DFT results

1. LiCs2AsO4 (space group Cmc21): DFT (r2SCAN) √⟨u²⟩ per Cartesian component for Cs at 298 K 0.138 Å, √⟨u²⟩ per Cartesian component for Li at 298 K 0.130 Å, √⟨u²⟩ per Cartesian component for As at 298 K 0.105 Å, √⟨u²⟩ per Cartesian component for O at 298 K 0.138 Å
2. EuCsAsS3 (space group P21/c): r2SCAN+rVV10 √⟨u²⟩ per Cartesian component for Cs at 298 K 0.148 Å, √⟨u²⟩ per Cartesian component for Eu at 298 K 0.137 Å, √⟨u²⟩ per Cartesian component for As at 298 K 0.125 Å, √⟨u²⟩ per Cartesian component for S at 298 K 0.145 Å
3. 6R-TaSe2: r2SCAN+rVV10 √⟨u²⟩ per Cartesian component for Ta at 298 K 0.080 Å, √⟨u²⟩ per Cartesian component for Se at 298 K 0.081 Å
4. LiRbSe (space group P4/nmm): r2SCAN+rVV10 √⟨u²⟩ per Cartesian component for Rb at 298 K 0.138 Å, √⟨u²⟩ per Cartesian component for Li at 298 K 0.142 Å, √⟨u²⟩ per Cartesian component for Se at 298 K 0.115 Å
5. CaSc3B4O12 (space group R32): DFT (r2SCAN) √⟨u²⟩ per Cartesian component for Ca at 298 K 0.105 Å, √⟨u²⟩ per Cartesian component for Sc at 298 K 0.076 Å, √⟨u²⟩ per Cartesian component for B at 298 K 0.079 Å, √⟨u²⟩ per Cartesian component for O at 298 K 0.097 Å
6. RhNd2Si3 (space group P6/mmm): DFT (r2SCAN) √⟨u²⟩ per Cartesian component for Nd at 298 K 0.076 Å, √⟨u²⟩ per Cartesian component for Rh at 298 K 0.077 Å, √⟨u²⟩ per Cartesian component for Si at 298 K 0.077 Å
7. Ba3SeF3 (space group R-3): r2SCAN+rVV10 √⟨u²⟩ per Cartesian component for Ba at 298 K 0.105 Å, √⟨u²⟩ per Cartesian component for Se at 298 K 0.106 Å, √⟨u²⟩ per Cartesian component for F at 298 K 0.128 Å
8. VNa3O3S (space group R3c): DFT (r2SCAN) √⟨u²⟩ per Cartesian component for Na at 298 K 0.137 Å, √⟨u²⟩ per Cartesian component for V at 298 K 0.102 Å, √⟨u²⟩ per Cartesian component for O at 298 K 0.128 Å, √⟨u²⟩ per Cartesian component for S at 298 K 0.123 Å
9. La(HCO2)3 (space group R3m): DFT (r2SCAN) √⟨u²⟩ per Cartesian component for La at 298 K 0.081 Å, √⟨u²⟩ per Cartesian component for H at 298 K 0.222 Å, √⟨u²⟩ per Cartesian component for C at 298 K 0.118 Å, √⟨u²⟩ per Cartesian component for O at 298 K 0.127 Å
10. FeInB2O6 (space group R-3): r2SCAN+U √⟨u²⟩ per Cartesian component for Fe at 298 K 0.062 Å, √⟨u²⟩ per Cartesian component for In at 298 K 0.062 Å, √⟨u²⟩ per Cartesian component for B at 298 K 0.066 Å, √⟨u²⟩ per Cartesian component for O at 298 K 0.073 Å
11. RhNa3Cl6 (space group P-31c): DFT (r2SCAN) √⟨u²⟩ per Cartesian component for Na at 298 K 0.164 Å, √⟨u²⟩ per Cartesian component for Rh at 298 K 0.122 Å, √⟨u²⟩ per Cartesian component for Cl at 298 K 0.159 Å
12. CaZn2Si2O7·H2O (space group Aea2): DFT (r2SCAN) √⟨u²⟩ per Cartesian component for Ca at 298 K 0.090 Å, √⟨u²⟩ per Cartesian component for Zn at 298 K 0.085 Å, √⟨u²⟩ per Cartesian component for H at 298 K 0.168 Å, √⟨u²⟩ per Cartesian component for Si at 298 K 0.072 Å, √⟨u²⟩ per Cartesian component for O at 298 K 0.098 Å